According to r²SCAN, tetragonal MgV2Ru3 (P4/mmm, No. 123) has a reflectance at 450 nm of 65 %, a reflectance at 550 nm of 64 %, a reflectance at 633 nm of 65 % and a reflectance at 650 nm of 65 %.
At the r²SCAN level, Mg3RhCu2 (P-3m1) shows a position of the reflectivity dip of 620 nm and a reflectance at the dip of 58 %.
At the r²SCAN level, orthorhombic RhP (Pnma, No. 62) shows an interband part of Im ε(ω) at a photon energy of 0.5 eV of 44, an interband part of Im ε(ω) at a photon energy of 0.75 eV of 29, an interband part of Im ε(ω) at a photon energy of 1 eV of 16, an interband part of Im ε(ω) at a photon energy of 1.25 eV of 13, an interband part of Im ε(ω) at a photon energy of 1.5 eV of 11 and an interband part of Im ε(ω) at a photon energy of 2 eV of 12.
According to r²SCAN+rVV10 shifted to the HSE06 gap, monoclinic Rb3La2CeTe6 (C2/m, No. 12) has a static index of refraction (electronic only) of 2.22, an electronic contribution to the dielectric constant of 4.95, a refractive index at a wavelength of 589 nm of 2.34, a birefringence in the long-wavelength limit of 0.114, a refractive-index anisotropy at 589 nm of 0.148 and a photon energy hν at the 1 per micron onset of direct absorption of 3.63 eV.
According to r²SCAN, hexagonal Ni2TaGa (P6_3/mmc, No. 194) has an abs. cross section per particle volume (small sphere in water, 400–700 nm) of 8.0 μm²/μm³ and an abs. cross section per particle volume (small sphere in water, 700–1350 nm) of 4.4 μm²/μm³.
At the r²SCAN level, tetragonal Ni4Rh5 (I4/mmm, No. 139) shows a Re(ε) at 633 nm of -23 and an absorptive part ε2 of the complex permittivity for 633 nm light of 29.
At the r²SCAN+U level, trigonal BaCaCoF6 (P-31c, No. 163) shows a C11 of 89.4 GPa, a C12 of 53.8 GPa, a C13 of 49.1 GPa, a C33 of 63.2 GPa, a C44 of 31.0 GPa and a C15 of 9.4 GPa.
According to r²SCAN, orthorhombic BaCaAuN (Cmcm, No. 63) has an effective mass of holes in the a direction of 0.20 m_0, a m*h,∥c of 1.1 m_0 and an effective mass of holes in the b direction of 1.5 m_0.
At the r²SCAN+rVV10 level, triclinic C8H8Ag2N4O5S (P-1, No. 2) shows a mean Bader charge on silver atoms of 0.70 e, a mean Bader charge on carbon atoms of 0.27 e, a mean Bader charge on oxygen atoms of -1.38 e, a mean Bader charge on nitrogen atoms of -0.72 e, a mean Bader charge on hydrogen atoms of 0.28 e and a mean Bader charge on sulfur atoms of 4.04 e.
At the r²SCAN+rVV10 level, monoclinic Sr2ZnBiAs (P2_1/m, No. 11) shows an effective mass of holes in the b direction of 0.054 m_0, a hole eff. mass (7° from ab-plane normal) of 0.62 m_0 and a hole effective mass mh* at 7° from [100] of 0.78 m_0.
At the r²SCAN+rVV10 level, rhombohedral Ca2NiGa (R3m, No. 160) shows a L* (CIELAB colour) of 81, a CIE 1976 a* coordinate of -1, a CIELAB yellow-blue coordinate b* of 1 and a CIELAB chroma C* of 2.
According to r²SCAN, tetragonal ScZr4N5 (I4/m, No. 87) has a visible transmittance T_vis at a film thickness of 10 nm of 75 %, a bandwidth of hyperbolic dispersion of 0.00 eV and an average interband ε₂ between 800 and 2500 nm of 20.
According to r²SCAN + SOC, tetragonal Ag4TiS5 (I4, No. 79) has an electronic band gap at the r2SCAN+SOC level of 0.19 eV.
At the HSE06 level, orthorhombic Au3GaBi2 (Imm2, No. 44) shows a computed electronic band gap of 0.00 eV.
According to r²SCAN, monoclinic Mg8IrBi2 (C2/m, No. 12) has a Fermi-level DOS including spin-orbit effects of 0.32 per eV per atom.
At the r²SCAN level, tetragonal Ag4AsSe5 (I4, No. 79) shows a volume of 20.9 A^3/atom.